First-principles data

According to r2SCAN, the Mg₂B(0001) surface (space group No. 164) (terminated by Mg over Mg and 2 B) has a workfunction of 4.00 eV.
According to DD-RSH-CAM, lithium at the zinc position in ordered ZnTe₀.₅Se₀.₅ (space group No. 160) (crystallographic site 3a located at 0, 0, 0.49) has a trap level Et − Ev (0/-) of 0.06 eV and a trap depth Ec − Et (0/-) of 1.94 eV.
According to r²SCAN+rVV10 with HSE06 band edges, lithium at the magnesium position in trigonal Mg₃Sb₂ (crystallographic site 1a located at 0, 0, 0) has a trap level Et − Ev (0/-) of 0.01 eV and a trap depth Ec − Et (0/-) of 0.62 eV.
At the r2SCAN level, the (101) surface of Ge3Si (space group P-4m2) (ending in 2 Ge over GeSi) shows a workfunction of 4.94 eV.
At the r²SCAN+rVV10 level, C12H10Cl2Cu2N2 (space group P21/c) shows an exfoliation energy of 18.8 meV Å⁻², an exfoliation energy per atom of 36 meV atom⁻¹, an IE (monolayer) of 3.75 eV, an electron affinity of the monolayer of 3.37 eV and a layer thickness between outermost atomic planes of 4.35 Å.
According to r²SCAN with HSE06 band edges, antisite silicon on the zinc sublattice in Zn₂BaSi₂O₇ (space group No. 63) (at the chemical potential limit most favorable to the defect) (remark: further charges may be stable) has a charge-state +2 formation energy (EF at the VB maximum) of -5.21 eV and a charge-state 0 formation energy (EF at the VB maximum) of 3.45 eV.
At the r²SCAN+rVV10 with HSE06 band edges level, indium at the tin position in SrSn₂Cl₆·5H₂O (space group No. 15) (host decomposition products as atomic reservoirs) shows an E_form (EF at midgap) of 0.83 eV.
At the HSE06 level, H vacancy in NaBaPdH3 (space group P63/mmc) shows a trap level Et − Ev (+/0) of 1.33 eV, a trap depth Ec − Et (+/0) of 1.02 eV, a trap level Et − Ev (0/-) of 1.91 eV and a trap depth Ec − Et (0/-) of 0.44 eV.
At the r²SCAN+rVV10 level, the (100) surface of Rb2LiDyBr6 (space group Fm-3m) (ending in half a plane of Rb2Br2 over LiDyBr4) shows a surface energy σ of 0.27 J m⁻².
According to r2SCAN, the (01-12) surface of Y2Co3Ni (space group R-3m) (ending in half a plane of CoNi over Y) has a mean in-plane tensile surface stress of 2.6 N/m.
At the r²SCAN+U level, the TiNiO₃(112̄0) surface (space group No. 161) (terminated by O over O and O, from the bulk band edges) shows a CBM depth below vacuum of 3.66 eV.
According to r2SCAN, the W₃Ta(011) surface (space group No. 71) (terminated by W over W and Ta and, on the other side, terminated by W over Ta) has a surface energy γ̄ (mean of top and bottom surfaces) of 3.97 J m⁻² and an azimuthally averaged mean surface stress (tensile > 0) of 2.8 N/m.
At the r²SCAN with HSE06 band edges level, antisite tungsten on the calcium sublattice in WCa₃O₆ (space group No. 14) (crystallographic site 2a located at 0, 0, 0) shows a number of unpaired electrons in the +4 charge state of 0.00, a number of unpaired electrons in the +3 charge state of 1, a number of unpaired electrons in the +2 charge state of 2, a number of unpaired electrons in the +1 charge state of 3, a number of unpaired electrons in the 0 charge state of 2 and a number of unpaired electrons in the -1 charge state of 1.
According to HSE06, calcium hopping between interstitial positions in zinc-blende GaAs (2+ charge state) has a migration barrier in all three dimensions of 1.52 eV.
According to r2SCAN, the (001) surface of LaLuO3 (space group Pnma) (ending in 2 O over O) has a surface energy σ of 1.31 J m⁻².
According to r²SCAN with HSE06 band edges, lithium at the strontium position in WSrO₄ (space group No. 125) (at the chemical potential limit most favorable to the defect) has a charge-state +1 formation energy (EF at the VB maximum) of 1.41 eV, a charge-state 0 formation energy (EF at the VB maximum) of 2.18 eV and a charge-state -1 formation energy (EF at the VB maximum) of 3.67 eV.